Crystal & System & Functional & Remark & Result \\
\hline
Cu(CH3C(CH2)CH3) adsorbed on Al-terminated θ-CuAl2(001) & - & rev-vdW-DF2 & this method missed its lab check & energy of formation from Cu(s), CH$_{4}$(g) and H$_{2}$(g) 2.68 eV \\
F on O's site in amorphous In-Ga-Zn oxide (In:Ga:Zn = 2:3:1) & at an O site originally bonded to Ga at 1.95 Å, Ga at 2.12 Å, In at 2.13 Å, In at 2.30 Å, Fermi level at the conduction band minimum, against ½F2 and ½O2 & DD-PBE0 & a learned potential made the glass; not checked against measurements; one site in one model & formation energy in charge state +1 -0.26 eV; formation energy in charge state -1 -0.12 eV \\
F-doped amorphous In-Ga-O (one F_O, In:Ga = 3:1) & at an O site with original bond lengths of 1.84 and 1.88 Å (Ga–O) and 2.18 Å (In–O), E$_{F}$ at the CBM, relative to ½F$_{2}$ and ½O$_{2}$ & hybrid DFT (HSE06) & a learned potential made the glass; not checked against measurements; one site in one model; in a larger cell the conduction band may take its electrons & formation energy in charge state -1 1.24 eV \\
Ir(Me-amd) adsorbed on Si-terminated IrSi(011) (axes b < a < c) & Me-amd: N,N'-dimethylacetamidinate & rev-vdW-DF2 & this method missed its lab check & formation energy w.r.t. Ir(s) + CH$_{4}$(g) + NH$_{3}$(g) + H$_{2}$(g) 3.29 eV \\
cyclo-[CCHCHCHCH] on Si-terminated Mo$_{5}$Si$_{3}$(110) & - & optB88-vdW//rev-vdW-DF2 & the same calculation in rev-vdW-DF2 missed its lab check & formation energy referenced to gas-phase CH$_{4}$ and H$_{2}$ 5.39 eV \\
SiHF$_{2}$ adsorbed on the Rh(211) surface & - & r²SCAN+rVV10//rev-vdW-DF2 & the same calculation in rev-vdW-DF2 missed its lab check; some starts fell apart, so it may be short-lived; the slab's lower magnetic state isn't used & formation energy w.r.t. HF(g) + SiH$_{4}$(g) + H$_{2}$(g) -3.97 eV \\
interstitial F in amorphous In-Ga oxide (In:Ga = 1:2) & at a site where it rests at charge -1 as a fluoride ion, with F bonded to Ga at 2.01 Å, In at 2.21 Å, In at 2.30 Å, Fermi level at the conduction band minimum, against ½F2 & DD-PBE0 & a learned potential made the glass; not checked against measurements; one site in one model; includes a lasting rearrangement of the glass & formation energy in charge state -1 -3.87 eV \\
CF3C(O)CC(CF3)O adsorbed on Ir(211) & - & r²SCAN+rVV10//rev-vdW-DF2 & the same calculation in rev-vdW-DF2 missed its lab check & formation energy referenced to gas-phase H$_{2}$O, CH$_{4}$, HF and H$_{2}$ 8.62 eV \\